Simulation summary

rev-vdW-DF2//r2SCAN+rVV10 run on β-Si3N4(0001) (NH2: 6.0 nm⁻², NH: 6.0 nm⁻²), etch step (*N)2HfF2 + HF(g) → (*N)HfF3 + *NH (HF breaking the Hf-N back bond; once the site has reacted with 1 HF; Hf in place of the reacting Si atom; the site also has a dative bond to *NH; the site also has a dative bond to *NH2), simulation cell of 1.50 nm² (remark: not checked against measurements) finished: E_ads of the reactant (negative if bound) = -0.79 eV
RPBE//r2SCAN+rVV10 run on OH-terminated α-cristobalite SiO2(101) with 4.9 OH nm⁻² as single silanols, reaction O-Ta(NMe2)4* + H2 → O-TaH(NMe2)3* + HNMe2 (co-reactant's ligand exchange; following O-H* + Ta(NMe2)5 → O-Ta(NMe2)4* + HNMe2; the grafted Ta is bonded to one O of the surface), in-plane supercell area of 1.63 nm² (remark: not checked against measurements) finished: E_ads before reaction (negative = bound) = 0.05 eV, E_rxn (non-interacting reactants to non-interacting products) = 0.09 eV, final-state energy with the by-product desorbed, referenced to the isolated reactants (best site found) = -0.21 eV, ΔE_rxn from separated reactants to products still adsorbed on the surface = 0.13 eV, desorption energy E_des of the gaseous product = -0.04 eV